First-principles data

Q: What does PBEsol + Kubo-Greenwood give for random substitution of aluminum by tantalum in copper dialuminide [I4/mcm] (2.9 defects per 100 lattice sites, i.e. 4% of the Al sublattice, static lattice, directionally averaged)?
A: The ρ0 is 39.3 uOhm cm and the specific residual resistivity of the defects ρ0/c is 14 μΩ cm per % of sites.

Task: estimate the rev-vdW-DF2 with HSE06 band edges result for interstitial Ag in ZnTe [F-43m] (with the pure elements as reservoirs) (remark: a lower state may be missing; not checked against measurements).
Answer: formation energy with the Fermi level at midgap 1.49 eV and equilibrium charge state for a mid-gap Fermi level 1 e

Q: What does RPBE on r2SCAN+rVV10 geometries give for a short-circuited capacitor of tetragonal P4mm PbZr0.5Ti0.5O3(001) with O-terminated IrO2(101) electrodes (11 cation planes thick, ending in PbO, ordered alloy, rutile IrO2 strained to fit the film, single domain) (remark: the same calculation in r2SCAN+rVV10 missed its lab check; the electrode is strained by up to 5.9%; an interface reacted; includes any change in the interface's bonding)?
A: The change in electron Schottky barrier height on polarization reversal (P away from minus toward the electrode) is 0.44 eV.

Q: What does r2SCAN give for an O atom (bonded to 3 In; 3.36 Å from the defect) at an O vacancy (charge 0; the missing O was bonded to 3 In; nearest metals In at 1.6 Å, In at 2.2 Å, In at 2.6 Å, In at 2.8 Å and Ga at 3.0 Å) in amorphous In-Ga oxide (In:Ga = 3:1) (remark: such values missed their lab check; a learned potential made the glass)?
A: The ¹⁷O NMR quadrupolar coupling parameter C_Q is 4.61 MHz and the EFG asymmetry parameter η is 0.38.